DFT results

At the HSE06 on r2SCAN geometries level, an In atom (bonded to 5 O; 3.39 Å from the defect) at an O vacancy holding one H (charge -1; as H on metal; the missing O was bonded to 3 Ga; nearest metals Ga at 1.9 Å, Ga at 2.4 Å, Ga at 2.5 Å, Ga at 2.7 Å and Zn at 3.4 Å) in amorphous InGaZnO4 (cooled at 3 K/ps) (remark: such values missed their lab check, which had only other elements; a learned potential made the glass; it may ionize in a larger cell; metals trap two of the electrons, and in HSE06 such forms are almost never as stable as charge +1) shows an indium-115 quadrupolar coupling C_Q of -382 MHz.